crystal & symmetry & system & functional & remark & formation energy [eV] \\
\hline
Ba2IrO4 & I4/mmm & neutral O vacancy, site 4c at 0 0.5 0, O-rich & r²SCAN & - & 3.2 \\
RhSn$_{2}$ & Cmce & neutral rhodium monovacancy, at the Rh-rich extreme & r²SCAN & - & 1.7 \\
1T-TiS$_{2}$ & - & neutral titanium monovacancy, at the Ti-rich extreme & r2SCAN+rVV10 & - & 6.5 \\
D019 WIr$_{3}$ & - & neutral iridium monovacancy, at the Ir-rich extreme & r²SCAN & - & 2.4 \\
BaZnBi$_{2}$ & I4/mmm & neutral barium monovacancy, at the Ba-rich extreme & r2SCAN+rVV10 & - & 3.8 \\
CuNbO$_{3}$ & P2$_{1}$/c & neutral copper monovacancy, at the Cu-rich extreme & r²SCAN & - & -0.3 \\
IrBi2 & P21/c & neutral Bi vacancy, site 4e at 0.35 0.14 0.62, Bi-rich & r2SCAN+rVV10 & - & 3.3 \\
BaMo$_{3}$Se$_{3}$ & P6$_{3}$/m & neutral barium monovacancy, at the Ba-rich extreme & r²SCAN & - & 2.3 \\
Zn$_{3}$Mo$_{2}$O$_{9}$ & P2$_{1}$/m & neutral zinc monovacancy, 2a site (0, 0, 0), Zn-rich conditions & r²SCAN & - & 6.2 \\
tetragonal zircon BiVO$_{4}$ & I4$_{1}$/amd & neutral bismuth monovacancy, at the Bi-rich extreme & r²SCAN & - & 7.3 \\
Cu$_{2}$Al$_{3}$ & P-3m1 & neutral aluminum monovacancy, 2d site at (1/3, 2/3, 0.65), Al-rich limit & r²SCAN & ends as Cu on Al's site beside a vacancy of Cu & 0.5 \\
2H-WSe$_{2}$ & - & neutral tungsten monovacancy, at the W-rich extreme & r2SCAN+rVV10 & - & 5.4 \\
Sc2VIr5B2 & P4/mbm & neutral V vacancy, V-rich & r²SCAN & - & 1.4 \\
Sr$_{2}$ZnO$_{3}$ & Pnma & neutral strontium monovacancy, Wyckoff 4c, x = 0.22, y = 0.25, z = 0.95, strontium-rich & r²SCAN & - & 8.4 \\
Co$_{5}$B$_{2}$P & I4/mcm & neutral boron monovacancy, at the B-rich extreme & r²SCAN & - & 0.8 \\
Sr2CrN3 & P-1 & neutral Cr vacancy, Cr-rich & r²SCAN & - & 4.9 \\
Pd5InSe & P4/mmm & neutral Pd vacancy, site 4i at 0 0.5 0.28, Pd-rich & r²SCAN & - & 0.6 \\
BaFe$_{2}$P$_{2}$ & I4/mmm & neutral phosphorus monovacancy, at the P-rich extreme & r²SCAN & - & 3.8 \\
Zr$_{3}$Mn$_{2}$Ga$_{6}$ & Pmmn & neutral manganese monovacancy, at the Mn-rich extreme & r²SCAN & - & 1.6 \\
La$_{3}$MgBi$_{5}$ & P6$_{3}$/mcm & neutral lanthanum monovacancy, at the La-rich extreme & r2SCAN+rVV10 & - & 4.0 \\
W3MoS8 & P-6m2 & neutral S vacancy, site 2h at 1/3 2/3 0.44, S-rich & r2SCAN+rVV10 & - & 3.1 \\
LT-ZrMo$_{2}$O$_{8}$ & - & neutral molybdenum monovacancy, 2a site (0, 0.55, 0.68), Mo-rich conditions & r²SCAN & - & 12.1 \\
VIr3 & Pm-3m & neutral Ir vacancy, Ir-rich & r²SCAN & - & 3.1 \\
double perovskite Ba$_{2}$ScTaO$_{6}$ & - & neutral barium monovacancy, at the Ba-rich extreme & r²SCAN & - & 9.7 \\
Fe$_{4}$CoGa$_{2}$ & R-3m & neutral cobalt monovacancy, at the Co-rich extreme & r²SCAN & - & 0.8 \\
Lu$_{6}$Ge$_{4}$O$_{17}$ & P2/c & neutral germanium monovacancy, Wyckoff site 4g, x = 0.12, y = 0.36, z = 0.9, germanium-rich environment & r²SCAN & - & 9.7 \\
SrMgIn$_{3}$ & I-4m2 & neutral indium monovacancy, in the indium-rich limit, 4e position at fractional coordinates 0, 0, 0.39 & r²SCAN & - & 1.0 \\
tetragonal BaTiO3 & P4mm & neutral Ti vacancy, Ti-rich & r²SCAN & - & 13.5 \\
stillwellite-type BaBAsO$_{5}$ & - & neutral barium monovacancy, at the Ba-rich extreme & r²SCAN & - & 11.4 \\
NiPS$_{3}$ & C2/m & neutral sulfur monovacancy, Wyckoff position 8j (0.25, 0.33, 0.24), S-rich limit & r2SCAN+rVV10 & - & 1.5 \\
Cr$_{2}$(PO$_{4}$)(P$_{2}$O$_{7}$) & C2/c & neutral phosphorus monovacancy, in the phosphorus-rich limit, 4e position at fractional coordinates 0, 0.04, 0.25 & r2SCAN+U & - & 10.0 \\
Ca$_{2}$MnIr$_{3}$Ge$_{4}$ & P-4m2 & neutral manganese monovacancy, at the Mn-rich extreme & r²SCAN & - & 0.9 \\